First-principles data

| crystal | symmetry | theory | density of states at the Fermi level [per eV per atom] |
|---|---|---|---|
| Sc₄GeC₂As | P-6m2 | DFT-r2SCAN | 0.19 |